First-principles data

Task: estimate the r2SCAN result for CsCdP (cesium cadmium phosphide) [P63/mmc].
Answer: formation energy per atom -0.45 eV atom⁻¹

Task: estimate the PBEsol result for K2Pt3Te4 (potassium platinum telluride) [Fmmm].
Answer: formation energy per atom -0.53 eV atom⁻¹